First-principles data

According to r2SCAN, Y4NiPd3As4 (Pm) has a formation energy of -1.26 eV/atom.
According to optPBE-vdW, Ge1 Ru5 Sc6 (Immm) (remark: doubtful: it includes the strain energy of another functional's geometry) has a formation energy of -0.65 eV/atom.
According to PET-OMat-S (machine-learned potential), TaNi4Ga (C2/m) has a formation energy of -0.28 eV/atom.
According to PBEsol, Ba2PtPdGa6 (R-3m) has a formation energy of -0.58 eV/atom.
At the LDA level, Ir2 Ti2 Y1 (I4/mmm) (remark: doubtful: it includes the strain energy of another functional's geometry) shows a formation energy of -0.79 eV/atom.
According to LDA, Cl5 Cs2 Ge1 I1 (I4mm) (remark: doubtful: it includes the strain energy of another functional's geometry) has a formation energy of -1.53 eV/atom.
At the PBEsol level, Ag1 Gd1 In1 (P-62m) shows a formation energy of -0.48 eV/atom.
When AuSn4 (η, Aea2) is measured, the formation enthalpy is -38.7 kJ/mol (273 K). According to vdW-DF, η-AuSn4 (Ccce) has a formation energy of 0.02 eV/atom.
According to SevenNet-0 (machine-learned potential), Ga2 La1 O6 Y1 (R32) has a formation energy of -2.68 eV/atom.
At the r2SCAN level, Mo2 Ta1 W1 (Immm) shows a formation energy of -0.11 eV/atom.
At the PET-OMat-S (machine-learned potential) level, Ag1 Ga1 Mg2 Se4 (I-42m) shows a formation energy of -0.85 eV/atom.
At the LDA level, K1 Nb3 O9 Rb2 (P3m1) shows a formation energy of -2.91 eV/atom.
According to r2SCAN+D3(BJ)-ATM+SOC, Ba1 Ga1 Zn3 (I4mm) has a formation energy of -0.29 eV/atom.
According to HSE06, CrCdO6I (P312) (remark: not the ground state) has a formation energy of -1.08 eV/atom.
At the SCAN level, Au1 Ca1 N1 Sr1 (Cmcm) (remark: doubtful: it includes the strain energy of another functional's geometry) shows a formation energy of -0.93 eV/atom.
According to PBEsol, Al1 In3 P2 Sb2 (Amm2) has a formation energy of -0.13 eV/atom.
At the HSE06+D3(BJ) level, a 2D sheet of Hf2 S8 Sn1 Zr1 (C2/m) (layer count 1) (remark: doubtful: it includes the strain energy of another functional's geometry) shows a formation energy of -1.41 eV/atom.
According to MS-PBEl, Ge2 Ni1 Pd3 Si2 Ti2 (C2) (remark: doubtful: it includes the strain energy of another functional's geometry) has a formation energy of -0.51 eV/atom.
At the MACE-MPA-0 (machine-learned potential) level, Ga1 S2 Se4 Y3 (P1) shows a formation energy of -1.62 eV/atom.
At the PET-MAD-S 1.6 (machine-learned potential) level, B2 Hf2 In1 (Cmmm) (remark: doubtful: it relaxed to a cell whose proportions differ from the given one's by over 8%) shows a formation energy of -0.68 eV/atom.
According to PBEsol, Ag1 In3 (P-6m2) has a formation energy of 0.04 eV/atom.
According to r2SCAN+rVV10, Fe1 Pt2 Zr5 (Pbam) has a formation energy of -0.58 eV/atom.
At the SevenNet-l3i5 (machine-learned potential) level, Ir1 Pt4 Rh5 (P4/mmm) shows a formation energy of -0.04 eV/atom.
At the PET-OMat-S (machine-learned potential) level, Ta2Nb2CN3 (Cm) shows a formation energy of -0.96 eV/atom.